Simulation summary

Tl₂PbSe₂ (#166) was studied in r²SCAN+rVV10, where its magnetic moment per atom equals 0.00 μB/atom.